ordered In₀.₅Ga₀.₅Al₂ScO₆ [P1̄, triclinic] by MACE-MPA-0 (machine-learned potential) (remark: doubtful: the cell and its end members may not have kept one structure) → alloy formation enthalpy from the P21/c parent compounds InScAl₂O₆ and GaScAl₂O₆ 8.871 meV atom⁻¹
ordered Hg₀.₅Zn₀.₅Se₀.₅Te₀.₅ [P3m1, trigonal], (112̄0)-oriented surface, 8.5 Å thin film by r2SCAN+D4 (remark: doubtful: it includes the strain energy of another functional's geometry) → surface energy 0.15 J m⁻²